Simulation summary

amorphous SiO2 with 4.1 OH per 100 Å² of surface, reaction O-H* + Ru(PhEt)(Et-chd) → O-Ru(PhEt)(Et-chd·H)* (Ru(PhEt)(Et-chd) = (1-ethyl-1,4-cyclohexadiene)(ethylbenzene)ruthenium), 1.45 nm² supercell, gas pressure 10 Pa | transition-state theory on optB88-vdW//r²SCAN+rVV10 (remark: r2SCAN+rVV10 missed its lab check on sticking probabilities; a higher saddle may lie on the way; a lower path may exist; an approximate top, which may be no true saddle; one patch of a glass that a learned potential made; the adsorbed and transition states count from slightly different forms of the surface; the product can fall back, so it assumes a further step that takes 1 s; the slab has a lower form) | log10 of the net rate per site in s⁻¹, ignoring competing reactions (150 °C): 1.2 | log10 of the net rate per site in s⁻¹, ignoring competing reactions (250 °C): -0.5 | log10 of the net rate per site in s⁻¹, ignoring competing reactions (350 °C): -3.0 | log10 of the net rate per site in s⁻¹, ignoring competing reactions (450 °C): -4.9